Simulation summary

| Crystal | Symmetry | Method | Formation energy [eV per atom] | measured |
|---|---|---|---|---|
| Li2ZnAl2O5 | P21 | r²SCAN | -2.68 | - |
| Li3TlHgTe3 | Pmm2 | r2SCAN+rVV10 | -0.72 | - |
| Mg2CoH6 | #225 | GGA-PBEsol | -0.30 | - |
| Ba2Sn2TeS3 | #7 | r²SCAN | -1.41 | - |
| LiPmCu2As2 | P-3m1 | r²SCAN | -0.85 | - |
| LiInF4 | #60 | r2SCAN+rVV10 | -2.98 | - |
| HfZrSe2S4 | Pm | r2SCAN+rVV10 | -1.35 | - |
| NbSe2Cl2 | #12 | optB86b-vdW | -1.06 | - |
| ScHfI6 | P-31m | r2SCAN+rVV10 | -1.21 | - |
| Na3F2 | #164 | GGA-PBE | -2.11 | - |
| Ni3Zn5 | #65 | r²SCAN | -0.20 | - |
| ordered Hf0.5Zr0.5 | #187 | r²SCAN | 0.01 | - |
| ThH2Br2 | #164 | optB86b-vdW | -1.20 | - |
| Ca2SBr2 | R-3m | r2SCAN+rVV10 | -2.36 | - |
| Sc2B | #166 | LDA | -0.44 | - |
| Ca4Cd3 | #139 | r²SCAN | -0.33 | - |
| Ti3PdC2 | P63/mmc | r²SCAN | -0.87 | - |
| Sn3S4 | #166 | r2SCAN+rVV10 | -0.44 | - |
| SrPtSb-type BaPtAs | - | r²SCAN | -1.14 | - |
| Bi3O2S2Cl | #107 | r2SCAN+D4 | -1.04 | - |
| LiAgSe | P4/nmm | r²SCAN | -0.76 | - |
| AgAu2Sn3Sb3 | #160 | r²SCAN | -0.01 | - |
| CaAlTeBr3 | #156 | r2SCAN+D3 | -1.59 | - |
| diamminedichlorocadmium | #12 | r2SCAN+D4 | -0.73 | Cd(NH3)2Cl2 (Cmmm): formation enthalpy -152 kcal/mol (298 K) |
| ZrBr2Cl2 | #65 | r2SCAN+rVV10 | -1.81 | - |
| Ag2MgSnS4 | P2/m | r2SCAN+rVV10 | -0.64 | - |
| Ti3Mo3Sn2B | #189 | r²SCAN | -0.38 | - |
| Pt2TlBi3 | #6 | r²SCAN | -0.21 | - |
| ThCuSn | #187 | r²SCAN | -0.50 | - |
| MgIrAl2 | #63 | GGA-PBEsol | -0.55 | - |
| Cs2InF5 | #65 | r²SCAN | -2.95 | - |
| cesium hexafluorotitanate(IV) | #164 | r2SCAN+rVV10 | -3.60 | - |